ordered Sn0.8Si0.2Se2 (P-3m1) / MACE-MPA-0+D3(BJ) (machine-learned potential) / elastic stiffness c44 7.77 GPa / polycrystalline Poisson's ratio ν (Hill average) 0.261
GaBNSb (P-6m2) / PBE+D3(BJ) / elastic stiffness c44 4.48 GPa / polycrystalline Poisson's ratio ν (Hill average) 0.292
ZrN (Fm-3m), lattice fixed to that of TiN / DFT (PBEsol) / elastic stiffness c44 137.5 GPa / polycrystalline Poisson's ratio ν (Hill average) 0.323 / longitudinal wave velocity of the polycrystalline aggregate 10.45 km s⁻¹ / v_t (polycrystal) 5.337 km s⁻¹ / elastic Debye temperature θ_D 846.8 K [measured: unstrained ZrN (B1, Fm-3m): Debye temperature = 515 K (calorimetric, computed per mole of metal atoms, not per mole of all atoms, low-temperature specific heat)]
ordered CdSe0.25Te0.75 (P4/mmm) / PET-OMat-S (machine-learned potential) / elastic stiffness c44 18.67 GPa / polycrystalline Poisson's ratio ν (Hill average) 0.291 / longitudinal wave velocity of the polycrystalline aggregate 3.324 km s⁻¹ / v_t (polycrystal) 1.805 km s⁻¹ / elastic Debye temperature θ_D 198.3 K
Al5InP6 (P31m) / PET-OMAD-S (machine-learned potential) / elastic stiffness c44 32.45 GPa / polycrystalline Poisson's ratio ν (Hill average) 0.291 / Vickers hardness H_V from an empirical formula 5.810 GPa / longitudinal wave velocity of the polycrystalline aggregate 6.771 km s⁻¹ / v_t (polycrystal) 3.679 km s⁻¹ / elastic Debye temperature θ_D 441.5 K
CdZn2O3 (P3m1) / DFT (PBE) / elastic stiffness c44 22.74 GPa / polycrystalline Poisson's ratio ν (Hill average) 0.378 / longitudinal wave velocity of the polycrystalline aggregate 5.074 km s⁻¹ / v_t (polycrystal) 2.245 km s⁻¹ / elastic Debye temperature θ_D 314.4 K
Ti2CS2 (I4/mmm) / PBE+D3(BJ) / elastic stiffness c44 18.30 GPa
ordered AlSe0.5S0.5 (P-6m2) / PET-OMat-S+D3(BJ) (machine-learned potential) / elastic stiffness c44 8.90 GPa